Simulation summary

| Compound | Case | Method | ΔZPE for reactant adsorption [eV] | Change in zero-point energy from the separated reactants to the product [eV] |
|---|---|---|---|---|
| Si(100)-(2×1), with one F on each dimer atom | etch step F2(g) → F (on a further Si and a further Si) + F (on a further Si), with the surface's Si-Si parted (the first reaction of F2 near the C-Si back bond of (*Si)CF3; once the site has reacted with 2 F2; C in place of the reacting Si atom), 1.18 nm² cell | r2SCAN+rVV10 | 0.02 | 0.06 |